Computed values

Formula	Space group	System	Theory	Remark	Result
diffusion of the interstitial N in bulk RhAl	-	-	r2SCAN meta-GGA	this method missed its lab check	activation barrier for migration 0.23 eV
TiSi2	Fddd	Sb migration by the interstitial mechanism, axes a < b < c	r2SCAN meta-GGA	not checked against measurements	3D migration barrier 2.18 eV; transition-state solution energy of Sb, highest saddle, vs. elemental bulk Sb 5.46 eV
titanium(III) nitride (TiN)	Fm-3m	In_i migration	RPBE on r2SCAN geometries	not checked against measurements	3D migration barrier 1.31 eV; transition-state solution energy of In, highest saddle, vs. elemental bulk In 15.32 eV; true interstitial energy above the ground-state configuration on a host lattice site 0.94 eV; interstitial migration energy Em along a path that never takes a substitutional site 0.37 eV
rutile germanium(IV) oxide	P42/mnm	interstitial vanadium diffusion, path: the lowest for long-range travel along one line, charge +3	DFT (PBEsol)	not checked against measurements	migration energy ΔEm 0.79 eV; volume of migration, defined as +∂Em/∂p 1.3 Å^3
CuAu-I ordered InGaAs2	-	He_i migration, an ordered alloy, path: the lowest for long-range travel within one plane, charge 0	r2SCAN meta-GGA	not checked against measurements	migration energy ΔEm 0.48 eV
diffusion of the interstitial O along the coincidence interface of Si-terminated CoSi2(111) with Ru(0001)	-	matched at 7:13 surface cells, rotated by 5.2°, Ru strained by 2% and 2%	DFT (PBEsol)	the same calculation in r2SCAN missed its lab check; an idealized interface	migration energy along [-101] 1.51 eV; migration energy along [1-21] 1.51 eV; lowest-direction migration energy relative to bulk 0.62 eV; migration barrier in the easiest direction minus the bulk's, plus the segregation energy -0.15 eV
TaN	P-6m2	Y migration by the vacancy mechanism, on Ta's site, paired with a vacancy of Ta	PBEsol on r2SCAN geometries	not checked against measurements; activation energies built on it missed their lab check	migration barrier within the (001) plane 3.88 eV; upper bound on the 3D migration barrier 4.05 eV; highest transition-state energy among the impurity hops, referenced to the ground-state impurity–vacancy complex 1.79 eV
nickel disilicide (NiSi2)	Fm-3m	lanthanum diffusing by the vacancy mechanism, on Si's site, paired with a vacancy of Si	RPBE on r2SCAN geometries	not checked against measurements; an upper bound; activation energies built on it missed their lab check	3D migration barrier 1.75 eV
molybdenum hemicarbide (Mo2C)	Pbcn	Mg_i migration, axes a < c < b	RPBE on r2SCAN geometries	not checked against measurements	migration energy along [001] 0.77 eV; 3D migration barrier 1.72 eV; transition-state solution energy of Mg, highest saddle, vs. elemental bulk Mg 6.46 eV
TiAlN2	I41/amd	vacancy-assisted diffusion of substitutional bismuth on nitrogen sites, an ordered alloy	RPBE on r2SCAN geometries	not checked against measurements; activation energies built on it missed their lab check	migration barrier within the (001) plane 3.20 eV; upper bound on the 3D migration barrier 3.26 eV; highest transition-state energy among the impurity hops, referenced to the ground-state impurity–vacancy complex 2.38 eV
IrAl	Pm-3m	tin diffusing by the vacancy mechanism, on Al's site, paired with a vacancy of Al	PBEsol on r2SCAN geometries	not checked against measurements; an upper bound; activation energies built on it missed their lab check	3D migration barrier 2.22 eV; highest transition-state energy among the impurity hops, referenced to the ground-state impurity–vacancy complex 2.09 eV
Re	P63/mmc	Nb migration by the vacancy mechanism, on Re's site, paired with a vacancy of Re	RPBE on r2SCAN geometries	not checked against measurements	migration barrier within the (001) plane 1.60 eV; upper bound on the 3D migration barrier 1.77 eV; highest transition-state energy among the impurity hops, referenced to the ground-state impurity–vacancy complex 0.27 eV; solute–vacancy binding energy (positive = attractive) 0.32 eV
OsAl	Pm-3m	gold diffusing by the vacancy mechanism, on Al's site, paired with a vacancy of Al	r2SCAN meta-GGA	not checked against measurements; a lower, disordered structure isn't counted; an upper bound; activation energies built on it missed their lab check	3D migration barrier 4.24 eV; highest transition-state energy among the impurity hops, referenced to the ground-state impurity–vacancy complex 1.10 eV
Ta2AlC	P63/mmc	magnesium diffusing by the vacancy mechanism, on Al's site, paired with a vacancy of Al	r2SCAN meta-GGA	not checked against measurements; activation energies built on it missed their lab check	migration barrier within the (001) plane 0.87 eV; highest transition-state energy among the impurity hops, referenced to the ground-state impurity–vacancy complex 0.87 eV
hafnium diboride (HfB2)	P6/mmm	yttrium diffusing by the vacancy mechanism, on Hf's site, paired with a vacancy of Hf	PBEsol on r2SCAN geometries	not checked against measurements; activation energies built on it missed their lab check	migration barrier within the (001) plane 6.61 eV; upper bound on the 3D migration barrier 9.56 eV; highest transition-state energy among the impurity hops, referenced to the ground-state impurity–vacancy complex 5.31 eV
hafnium(IV) silicate (HfSiO4)	I41/amd	Zr_i migration, path: the lowest for long-range travel along one line, charge +2	r2SCAN meta-GGA	not checked against measurements	migration energy ΔEm 0.24 eV; volume of migration, defined as +∂Em/∂p 1.6 Å^3; slope of migration energy vs. tensile biaxial strain in the (001) plane 4 meV/%; min. dE_m/dε over orientations (uniaxial stress ∥ [100], tensile ε > 0) -61 meV/%; largest (most positive) strain coefficient of the migration energy among orientations, under uniaxial tension along [100] 65 meV/%
diffusion of the pair of substitutional Mg and a vacancy on Ni sites along the Σ5 (310)[001] symmetric tilt grain boundary in CsCl-type NiAl	-	-	RPBE	not checked against measurements; a lower path may exist	migration energy along [001] 1.93 eV
trinickel silicide (Ni3Si)	Pm-3m	titanium diffusing by the vacancy mechanism, on Ni's site, paired with a vacancy of Ni	PBEsol on r2SCAN geometries	not checked against measurements; an upper bound; activation energies built on it missed their lab check	3D migration barrier 1.13 eV; highest transition-state energy among the impurity hops, referenced to the ground-state impurity–vacancy complex 0.34 eV
diffusion of the interstitial B along the (211) twin boundary in C11b WSi2	-	-	RPBE	not checked against measurements; some host atoms leave their sites in the lowest form	migration energy along [1-20] 1.03 eV; migration energy along [21-5] 1.03 eV; lowest-direction migration energy relative to bulk -0.36 eV; migration barrier in the easiest direction minus the bulk's, plus the segregation energy -2.00 eV
pentatitanium trisilicide (Ti5Si3)	P63/mcm	iridium diffusing by the vacancy mechanism, on Ti's site, paired with a vacancy of Ti	RPBE on r2SCAN geometries	not checked against measurements; activation energies built on it missed their lab check	migration energy along [001] 2.77 eV; upper bound on the 3D migration barrier 3.15 eV; highest transition-state energy among the impurity hops, referenced to the ground-state impurity–vacancy complex 2.36 eV
diffusion of the pair of substitutional Mn and a vacancy on Al sites along the (112)[1-10] symmetric tilt grain boundary in θ-CuAl2	-	-	RPBE	not checked against measurements; the defect's lowest form includes an antisite, and might come apart; a path might leave an antisite behind; a lower path may exist	migration energy along [1-10] 1.27 eV; migration energy along [11-1] 1.27 eV; lowest-direction migration energy relative to bulk 0.51 eV; migration barrier in the easiest direction minus the bulk's, plus the segregation energy -0.72 eV
VN	P-6m2	Mo migration by the interstitial mechanism	HSE06 on r2SCAN geometries	not checked against measurements; a lower path may be missing; a hybrid on so coarse a k-mesh is unreliable in a metal	migration barrier within the (001) plane 2.76 eV